monoclinic Ac2FeSnO6 (P2_1/c)
functional: r2SCAN+U
formation energy: -2.83 eV per atom

trigonal TlZnRuCl6 (P312)
functional: r2SCAN+rVV10
formation energy: -1.09 eV per atom